First-principles data

* AsBa$_2$O$_6$Y (Fm$\bar{3}$m, no. 225): HSE06 calculated minimum direct band gap 5.42 eV
* Cs$_2$F$_6$HgZn (Fm$\bar{3}$m, no. 225): HSE06 calculated minimum direct band gap 3.78 eV, theoretical density 6.24 g/cm3, energy relative to competing phases 7 meV atom⁻¹